Computed values

crystal, symmetry, case, functional, remark, result
Ti4VFe5, P4/mmm, "(101) surface, 11.4 Å film", DFT-PBEsol, -, net magnetic moment μ 0.04 μ_B/atom
hexagonal PtSi2Y3Zn3, "P-62m, #189", "(10-10)-oriented surface, 5.9 Å thin film", DFT-PBEsol, -, theoretical Eg 0.00 eV
cubic Ge4Li4Lu3Pt4Y, "P-43m, #215", -, vdW-DF2, doubtful: it includes the strain energy of another functional's geometry, formation energy from the elements -0.69 eV per atom
hexagonal CHf2Si, "P63/mmc, #194", "(11-20)-oriented surface, 4.9 Å thin film", DFT-HSE06, -, theoretical Eg 0.00 eV
Mn3FeNi2, P4/mmm, -, DFT-r2SCAN, doubtful: it relaxed to a cell whose proportions differ from the given one's by over 8%, lowest zone-centre optic mode frequency (negative when imaginary) 143.3 1/cm
triclinic CuI3, "P-1, #2", "neutral vacancy on the I sublattice (site 2 of 3), 32-atom supercell, Cu-rich conditions", DFT (LDA), doubtful: it includes the strain energy of another functional's geometry, formation enthalpy 0.61 eV
ScIn4N5, I4/m, "(100) surface, 3.6 Å film", DFT-r2SCAN, -, average nearest-neighbor distance 2.156 Å; film thickness measured between the outermost atomic centers 3.235 Å; smallest interatomic separation 2.101 Å
tetragonal Ga2PdRu, "P4/mmm, #123", -, PET-MAD-S 1.6 (machine-learned potential), -, formation energy from the elements -0.54 eV per atom